DFT results

AgReO₄ scheelite
functional: DFT-PBE
electron effective mass: 0.99 mₑ

tetragonal Cu₂NF (space group P4̄m2, No. 115), at 5 GPa
functional: revPBE+D3
density of states within about 0.2 eV of the Fermi energy: 0.312 states/eV per atom
average v_F: 3.456 10⁵ m/s

tetragonal PbCaSn₂O₆ (space group P4/mmm, No. 123), at 4 GPa
functional: PET-MAD-S 1.6 (machine-learned potential)
volume per atom: 12.9 Å^3/atom

rhombohedral CSi₁₁ (space group R3, No. 146)
functional: PBE0
theoretical electronic band gap: 1.56 eV

orthorhombic HfTi₅Si₆ (space group Pmmm, No. 47), at 10 GPa
functional: DFT (r2SCAN)
longest Ti bond length in the first coordination shell: 2.828 Å
volume change: -6.463 %

triclinic WMoTeSe₃ (space group P1, No. 1), +2% uniaxial strain along [001]
functional: GW (G₀W₀@PBE)
theoretical electronic band gap: 1.20 eV

monoclinic Pb₂SiSe₄ (space group P2₁/c, No. 14), +2% uniaxial strain along [001]
functional: DFT-PBE
strain energy E_s: 0.587 meV per atom
σ (uniaxial, tension positive): 0.329 GPa

tetragonal KRbH₂ (space group P4/mmm, No. 123)
functional: vdW-DF-C09
theoretical electronic band gap: 2.24 eV